Calculated properties

The F–La complex (F_O–La_Zr) in baddeleyite (ZrO2) (charge +1, spin 1/2, on the O site with 3 Zr at a mean 2.09 Å, about C1 symmetry, nucleus: La with 6 O at 2.29 to 2.44 Å and 1 F at 2.32 Å, part of the defect, 2.36 Å from the atom with the most spin) was studied in HSE (remark: a lower, rearranged state exists; the isotropic part lacks core polarization), where its smallest-magnitude principal value of the ¹³⁹La hyperfine tensor equals 77.5 MHz, its intermediate-magnitude principal value of the HFC tensor A(¹³⁹La) equals 78.1 MHz and its principal ¹³⁹La hyperfine coupling of largest magnitude equals 194 MHz.
The Si–Sr complex (Si_La–Sr_La) in hexagonal La2O3 [P-3m1] (charge +1, spin 1/2, about C1 symmetry, nucleus: La with 7 O at 2.35 to 2.70 Å, 2.7 Å from the atom with the most spin) was studied in HSE (remark: a lower, rearranged state exists; the isotropic part lacks core polarization), where its smallest-magnitude principal value of the ¹³⁹La hyperfine tensor equals -11.1 MHz, its intermediate-magnitude principal value of the HFC tensor A(¹³⁹La) equals -12.5 MHz and its principal ¹³⁹La hyperfine coupling of largest magnitude equals -16.8 MHz.
La on Hf's site next to Ta on Hf's site in monoclinic HfO2 [P21/c] (charge +1, spin 1/2, about C1 symmetry, nucleus: La with 7 O at 2.29 to 2.42 Å, part of the defect, 2.35 Å from the atom with the most spin) was studied in HSE (remark: the isotropic part lacks core polarization), where its smallest-magnitude principal value of the ¹³⁹La hyperfine tensor equals 83.1 MHz, its intermediate-magnitude principal value of the HFC tensor A(¹³⁹La) equals 83.8 MHz and its principal ¹³⁹La hyperfine coupling of largest magnitude equals 201 MHz.